[PBEsol] ordered HfSe₀.₂₅S₁.₇₅, 2D form: ionisation energy = 6.15 eV
[PBE] rhombohedral ordered Mg₀.₂Cd₀.₈Se (R3m, No. 160): volume per atom = 29.2 Å³ per atom
[LDA] monoclinic BiSbSeTe₂ (C2/m, No. 12), 2D form, 2 monolayers: cleavage energy Ecl = 0.34 J m-2
[r²SCAN] rhombohedral ordered In₀.₅Ga₀.₅S (R3m, No. 160), 2D form, 3 monolayers (remark: doubtful): ionisation energy = 6.54 eV